Computed values

[r2SCAN+D3(BJ)] ordered Mg0.6Zn0.4Se (space group I-4m2, No. 119) (remark: without LO-TO splitting): top optical phonon = 352 cm⁻¹
[r2SCAN+rVV10] PtTeF2 (space group P21/m, No. 11) (remark: without LO-TO splitting): top optical phonon = 393 cm⁻¹
[HSE06] TiZnAl (space group P-6m2), on the lattice of TiZnGa (remark: without LO-TO splitting): top optical phonon = 373 cm⁻¹
[PBEsol] CuAuSrSi2 (space group I-4m2, No. 119), -1.6% uniaxial strain along [001] (remark: without LO-TO splitting): top optical phonon = 389 cm⁻¹
[PET-OMAD-S (machine-learned potential)] ZrYP2 (space group R-3m, No. 166) (remark: without LO-TO splitting): top optical phonon = 349 cm⁻¹
[PET-MAD-S 1.6 (machine-learned potential)] V2Ti2C3N (space group Cmmm, No. 65) (remark: without LO-TO splitting): top optical phonon = 740 cm⁻¹
[PET-OMAD-S (machine-learned potential)] ordered Si0.125Ge0.875 (space group P-4m2, No. 115), -1% uniaxial strain along [110] (remark: without LO-TO splitting): top optical phonon = 383 cm⁻¹
[PET-OMat-S (machine-learned potential)] GeSn2Te2Se (space group C2, No. 5) (remark: without LO-TO splitting): top optical phonon = 152 cm⁻¹
[PBEsol] Ba3PbZr2O9 (space group P-3m1) (remark: without LO-TO splitting): top optical phonon = 772 cm⁻¹
[HSE06] Ru5CoTa2 (space group I4/mmm, No. 139) (remark: without LO-TO splitting): top optical phonon = 252 cm⁻¹
[BEEF-vdW] InZnSc2 (space group Fm-3m, No. 225) (remark: without LO-TO splitting): top optical phonon = 200 cm⁻¹
[PET-OMat-S (machine-learned potential)] ordered SrZnGe0.5Sn0.5 (space group P-6m2, No. 187) (remark: without LO-TO splitting): top optical phonon = 202 cm⁻¹